DFT results

HSE06 hybrid DFT run on monoclinic CdZn4Se4Te [No. 8], on the lattice of MgZn4Se4Te finished: calculated band-gap energy = 1.88 eV
r2SCAN meta-GGA run on GaBP2 [P3m1], +0.8% biaxial strain in the (10-10) plane finished: atomic volume = 16.0 A^3/atom
vdW-DF2 run on tetragonal Na2CdOTe [No. 123] finished: VRH shear modulus G = 22.42 GPa, modulus of elasticity (Hill average) = 56.92 GPa, elastic stiffness c11 = 67.53 GPa, elastic stiffness c12 = 17.30 GPa, elastic stiffness c13 = 31.45 GPa, elastic stiffness c33 = 80.64 GPa
PET-OMat-S (machine-learned potential) run on Ga6AlN7 [I-4m2] finished: elastic stiffness c44 = 150.8 GPa, Poisson's ratio (Hill) = 0.236, Vickers hardness (empirical model) = 16.40 GPa, longitudinal sound speed in the polycrystalline material = 7.519 km s⁻¹, speed of sound (shear waves, polycrystal) = 4.420 km s⁻¹, elastic Debye temperature θ_D = 644.4 K
DFT (PBEsol) run on orthorhombic Ba2Sb2O7 [No. 74] (remark: without LO-TO splitting) finished: top zone-centre optical mode = 706 cm-1
DFT-LDA run on rhombohedral LaRhH6 [No. 166] (remark: without LO-TO splitting) finished: top zone-centre optical mode = 1934 cm-1
r2SCAN meta-GGA run on BaNb2O6 [Pbam] (remark: doubtful) finished: direction-averaged hole mass m_h (harmonic mean) = 1.883 m_e
RPA@r²SCAN run on tetragonal ScPtNiZn [No. 119] finished: E_form = -0.73 eV per atom
HISS run on chalcopyrite CdSiAs2, +1% biaxial strain in the (100) plane finished: frequency of the lowest Γ-point optical mode (negative values denote imaginary frequencies) = 59.40 cm-1
DD-RSH-CAM run on monoclinic In4SnO8 [No. 12] finished: calculated min. direct gap = 4.141 eV
SevenNet-l3i5 (machine-learned potential) run on Mg5SSe3Te [R3m] finished: K_0 = 43 GPa
DFT (PBEsol) run on BaCdF4 [Cmc21] finished: K_0 = 48 GPa
r²SCAN+rVV10 run on orthorhombic Ti2BiAs3 [No. 42] finished: atomic volume = 18.6 A^3/atom
r2SCAN meta-GGA run on monoclinic Ca4Sn2SeS7 [No. 6] finished: E_form = -1.60 eV per atom
r2SCAN meta-GGA run on tetragonal WRu2Si [No. 123] (remark: without LO-TO splitting) finished: top zone-centre optical mode = 361 cm-1
r2SCAN meta-GGA run on monoclinic Sc2MoAl2Ga [No. 12], +5.4% shear strain between [010] and [100] finished: frequency of the lowest Γ-point optical mode (negative values denote imaginary frequencies) = 127.2 cm-1